{"formula": "Cu2O", "sg": "Pn-3m", "case": "N migration by the interstitial mechanism, path: the lowest for long-range travel, charge +1", "xc": "DFT (r2SCAN)", "remark": "not checked against measurements", "migration barrier [eV]": 0.98}
{"formula": "bare tetragonal SrTiO3(001), TiO2-ended", "case": "etch step SOCl2(g) → 2 Cl (each on 1 Ti) + SO (on 2 O and 1 Ti) (SOCl2 breaking its S-Cl bond), 1.21 nm² cell", "xc": "ωB97M-V//r2SCAN+rVV10", "remark": "not checked against measurements", "product energy with respect to the separated reactants [eV]": -4.20}
{"formula": "Ga_i near the a-Al₂O₃/a-InGa₃Zn₂O₈ interface", "case": "6.8 Å into the amorphous InGa3Zn2O8 from interface 1, bonded to 4 O at charge +3, bonded to 1 In + 3 O at charge +1", "xc": "DFT (r2SCAN)", "remark": "one site in one model; a metastable level in HSE06; the glass itself may hold the carrier; includes a wider rearrangement of the stack; not converged with the cell's size; the same calculation in HSE06 missed its lab check", "+2/+1 CTL referenced to the VBM of amorphous InGa₃Zn₂O₈ [eV]": 1.05}
{"formula": "MgCl₂ surface with (101̄4) orientation", "case": "top Mg atom (originally bonded to 5 Cl) carrying 1 CH3COO (the surface has 1 Cl fewer), A = 1.56 nm² per surface cell", "xc": "r2SCAN+rVV10", "Mg Bader charge [e]": 1.74, "overall QTAIM (Bader) charge of the ligands [e]": -0.91, "displacement of the Mg atom toward the vacuum [Å]": -0.17, "shortest bond distance from the Mg atom to the surface [Å]": 2.38, "residual coordination number of the Mg atom to the surface": 4}